Calculated properties

Q: What does PBEsol give for tungsten disilicide (space group No. 62)?
A: The formation enthalpy is -0.42 eV per atom.
Experiment gives WSi2 (I4/mmm) a formation enthalpy of -22.168 kcal/mol (298 K).